Compound & Symmetry & System & Functional & Remark & Result & observed \\
\hline
GaIrRuV & F-43m & - & MACE-MPA-0 (machine-learned potential) & - & formation energy -0.5 eV/atom & - \\
In2GaAlSbAs3 & P1 & - & DFT-PBEsol & - & formation energy -0.2 eV/atom & - \\
MgNi2Cu3 & P6/mmm & - & DFT-HSE06 & - & elastic constant C44 52.13 GPa; Poisson's ratio (Hill average) 0.292; longitudinal speed of sound in a polycrystal 5.300 km/s; transverse speed of sound in a polycrystal 2.871 km/s; elastic Debye temperature 402.0 K & - \\
S$_{3}$Se$_{2}$TeZn$_{6}$ & P3m1 & under biaxial strain of -0.75% in the (0001) plane & SevenNet-l3i5+D3(BJ) (machine-learned potential) & - & lowest optical phonon at the zone centre (negative if imaginary) 22.45 cm⁻¹ & - \\
Ti5Pd & P4/mmm & - & BLYP & doubtful: it relaxed to a cell whose proportions differ from the given one's by over 8% & volume 17 Å³/atom & - \\
Ca$_{3}$GeO$_{8}$SiSr & C2 & - & HISS & - & shear modulus (Hill average) 45.14 GPa; Young's modulus (Hill average) 118.0 GPa; highest zone-centre vibration of the computed cell 932.9 cm⁻¹; energy of mixing from Sr4SiGeO8 and Ca4SiGeO8 in the F222 structure 4.262 meV/atom; Poisson's ratio (Hill average) 0.308; longitudinal speed of sound in a polycrystal 6.605 km/s & - \\
AgCa$_{2}$Ga & Fm-3m & - & HSE12s & without LO-TO splitting & highest zone-center phonon frequency 190 cm-1 & - \\
Ba2In2O5 & Ima2 & +1% biaxial strain in the (001) plane & DFT-r2SCAN & - & lowest optical phonon at the zone centre (negative if imaginary) 80.90 cm⁻¹; mean electronic relative permittivity 4.176; long-wavelength refractive index (mean over directions) 2.044 & - \\
CdO$_{5}$Zn$_{4}$ & I4/mmm & - & MACE-MPA-0 (machine-learned potential) & - & formation energy -1.3 eV/atom & - \\
Mg$_{3}$S$_{7}$Zn$_{4}$ & R3m & - & DFT-r2SCAN & - & lowest optical phonon at the zone centre (negative if imaginary) 33.26 cm⁻¹; mean electronic relative permittivity 4.667; long-wavelength refractive index (mean over directions) 2.160; birefringence (extraordinary less ordinary index) -0.037 & - \\
TiRu5Al4 & P4/mmm & - & PET-MAD-S 1.6 (machine-learned potential) & - & volume 14 Å³/atom & - \\
BiNa$_{2}$O$_{6}$Ta & R3 & under biaxial strain of -1.6% in the (0001) plane & DFT-r2SCAN & - & strain normal to the (0001) plane 1.540 % & - \\
Rb2KTeH & P4/mmm & - & SevenNet-l3i5 (machine-learned potential) & - & elastic constant C44 12.72 GPa; Poisson's ratio (Hill average) 0.286; longitudinal speed of sound in a polycrystal 3.380 km/s; transverse speed of sound in a polycrystal 1.849 km/s; elastic Debye temperature 185.9 K & - \\
Ag$_{4}$CoFePd$_{6}$ & I4/mmm & - & GAM & not the ground state & net magnetic moment 0.5 μB/atom & - \\
AuIn$_{3}$Ni$_{2}$ & Cmmm & - & DFT (LDA) & - & calculated band gap 0.0 eV & - \\
B20 GeRu & - & - & optB88-vdW & - & formation energy -0.1 eV/atom & - \\
SnGe2SiO8 & Cmmm & - & DFT-r2SCAN & - & formation energy -2.0 eV/atom & - \\
Nb$_{5}$Ru & P4/mmm & - & DFT-PBEsol & - & resistivity times mean free path, ρλ (in the basal plane) 6.770 10⁻¹⁶ Ω m²; resistivity times mean free path, ρλ (along c) 12.50 10⁻¹⁶ Ω m²; Poisson's ratio (Hill average) 0.375; longitudinal speed of sound in a polycrystal 5.510 km/s; transverse speed of sound in a polycrystal 2.467 km/s; elastic Debye temperature 323.6 K & - \\
GaGePt & F-43m & - & MS-PBEl & - & density of states within about 0.4 eV of the Fermi level 0.307 states/eV per atom & - \\
In$_{2}$Ni$_{3}$W & P4/mmm & lattice parameters set to WNi$_{3}$Mg$_{2}$ values & DFT-HSE06 & - & lowest optical phonon at the zone centre (negative if imaginary) 86.64 cm⁻¹ & - \\
Cl$_{6}$FrKTi & F-43m & - & DFT-PBEsol & - & bulk modulus 12 GPa & - \\
NbP$_{2}$Ta & Pmm2 & - & DFT (LDA) & - & density of states within about 0.2 eV of the Fermi level 0.111 states/eV per atom & - \\
Al$_{4}$Ga$_{2}$N$_{5}$P & P3m1 & - & HSEsol+SOC & - & calculated band gap 0.0 eV & - \\
Hf$_{2}$S$_{2}$Se$_{4}$Zr & P3m1 & - & MS1 & - & mean electron effective mass 0.59 m_e & - \\
F$_{6}$PTl & R-3m & - & DFT-r2SCAN & - & density 4.925 g/cm³; mean distance to the nearest neighbour 1.789 Å; lattice constant a 7.423 Å; lattice constant c 7.405 Å; mean distance from the P site to its 6 nearest neighbours 1.619 Å & F6PTl (phase not stated): density 4.6 g/cm³ (298 K) \\
TaNb2W2Mo & Cmmm & - & DFT-HSE06 & - & lowest optical phonon at the zone centre (negative if imaginary) 62.46 cm⁻¹ & - \\
BaClHO & P6$_{3}$mc & - & DFT-HSE06 & - & calculated smallest direct gap 6.459 eV & - \\
zinc-blende GeSn & - & - & DFT-PBEsol & - & volume 29 Å³/atom & - \\
HfIr & P4/mmm & lattice parameters set to NbIr values & PBEsol+SOC & - & density of states within about 0.2 eV of the Fermi level 0.807 states/eV per atom; mean Fermi velocity 6.005 10⁵ m/s & - \\
La$_{6}$S$_{2}$Sb$_{3}$Se & C2/m & - & DFT-r2SCAN & - & volume 31 Å³/atom & - \\
Cs$_{2}$F$_{4}$Zn & I4/mmm & - & HSEsol+SOC & - & calculated smallest direct gap 7.735 eV; shear modulus (Hill average) 15.75 GPa; Young's modulus (Hill average) 41.16 GPa; elastic constant C11 65.29 GPa; elastic constant C12 28.83 GPa; elastic constant C13 21.41 GPa & - \\
BaPd2Cu3 & P6/mmm & on the lattice of BaNi2Cu3 & SG4 & - & density of states within about 0.2 eV of the Fermi level 0.283 states/eV per atom & - \\